DFT-PBEsol run on TiW2Mo4Al in R3m, R3m order with 50% unlike pairs finished: mean density of states in a window of roughly ±0.4 eV centred on EF = 0.854 states/eV per atom, ΔE relative to the R-3m ordered structure (100% unlike pairs) = 14.66 meV/atom